Computed values

α-Rb2Te [Pnma]
functional: SCAN+rVV10
ΔHf: -1.15 eV per atom

orthorhombic AuAlSe2 [Pccm, No. 49]
functional: r2SCAN+rVV10+SOC
ΔHf: -0.61 eV per atom

rhombohedral RbCrS2 [R3m, No. 160], +2% biaxial strain in the (10-10) plane
functional: r²SCAN
calculated electronic band gap: 1.71 eV

triclinic YVS4 [P-1, No. 2], at 2 GPa
functional: HSE06+D3
lowest ω_opt(Γ) (< 0 if imaginary): 83.57 cm⁻¹

rhombohedral Sr2AuO2Cl [R-3m, No. 166]
functional: r2SCAN+D3(BJ)
lowest ω_opt(Γ) (< 0 if imaginary): 55.95 cm⁻¹
mean electronic dielectric constant ε∞: 3.569
directionally averaged long-wavelength refractive index: 1.889
refractive index difference ne − no: -0.032

ReFePd [P3m1]
functional: PBEsol+DMFT
remark: not the ground state
largest lasting magnetic moment of any d shell in the paramagnetic regime: 0.794 Bohr magnetons
largest instantaneous d-shell moment m_inst: 2.040 Bohr magnetons
quasiparticle mass renormalization: 1.703

CaMgIn4O8 [Pm]
functional: r²SCAN
remark: doubtful: two programs disagree under PBEsol
hole effective mass mh* harmonically averaged over directions: 2.507 m_e

tetragonal LaRu2GeSi [I4mm, No. 107], on the lattice of LaCo2GeSi
functional: HSE
DOS near EF (about ±0.2 eV): 0.434 states/eV per atom

tetragonal SrZnPt2Sn [I-4m2, No. 119]
functional: r²SCAN
ab-plane electron-phonon resistivity at 300 K: 13.70 uOhm cm
ρph(300 K) along c: 20.87 uOhm cm
λe-ph: 0.453
electron mean free path at 300 K: 8.510 nm

orthorhombic Cs2AuSb [Cmcm, No. 63]
functional: r²SCAN
hole effective mass mh* harmonically averaged over directions: 1.267 m_e

tetragonal Zn3MoN4 [I-42m, No. 121]
functional: DFT-LDA
ΔHf: -0.63 eV per atom

CdAg6Al [P4/mmm]
functional: GGA-PBEsol
room-temperature resistivity: 5.4 uOhm cm

rhombohedral AlSiP [R3m, No. 160], +2.25% biaxial strain in the (11-20) plane
functional: HSE
calculated Eg (direct): 2.458 eV

tetragonal LaZnGe3 [I-4m2, No. 119]
functional: MACE-MPA-0 (machine-learned potential)
remark: doubtful: it relaxed to a cell whose proportions differ from the given one's by over 8%
lowest ω_opt(Γ) (< 0 if imaginary): 39.03 cm⁻¹

monoclinic Sr5MgO6 [C2/m, No. 12], +2% biaxial strain in the (100) plane
functional: GGA-PBEsol
average volume per atom: 16.0 Å^3/atom

cubic In3Pb [Pm-3m, No. 221]
functional: r²SCAN
remark: doubtful
DOS near EF (about ±0.2 eV): 0.382 states/eV per atom
average electron speed at the Fermi level: 10.64 10⁵ m/s

HfZr2Co3Ni3Ga3 [Imm2]
functional: HSE
calculated electronic band gap: 0.00 eV

monoclinic ZrV2S5Se [Cm, No. 8]
functional: rVV10
remark: without LO-TO splitting
highest Γ-point phonon frequency: 368 cm⁻¹

stannite Cu2CdSiTe4, +2% biaxial strain in the (110) plane
functional: r²SCAN
remark: without LO-TO splitting
highest Γ-point phonon frequency: 340 cm⁻¹

monoclinic SrTa2S5O [Cm, No. 8], +2% uniaxial strain along [001]
functional: r²SCAN
lattice parameter a: 6.250 angstrom
lattice parameter b: 10.21 angstrom
lattice parameter c: 6.413 angstrom
volumetric mass density: 5.103 g/cc
mean nearest-neighbor separation: 2.285 angstrom
shortest S nearest-neighbour distance: 2.419 angstrom

orthorhombic ordered Cd0.8Zn0.2S0.6Se0.4 [Imm2, No. 44]
functional: MGGAC
calculated Eg (direct): 1.876 eV

monoclinic zinc tungstate (ZnWO4) [P2/c, No. 13]
functional: DD-RSH-CAM
calculated Eg (direct): 5.778 eV

monoclinic ordered Hf0.5Zr0.25Ti0.25Se2 [C2/m, No. 12]
functional: rVV10
remark: without LO-TO splitting
highest Γ-point phonon frequency: 238 cm⁻¹

D022 VNi3, -0.8% uniaxial strain along [001]
functional: r2SCAN-L
DOS near EF (about ±0.2 eV): 0.663 states/eV per atom
average electron speed at the Fermi level: 2.711 10⁵ m/s
E_strained − E_unstrained: 0.414 meV/atom
uniaxial normal stress (compression negative): -1.673 GPa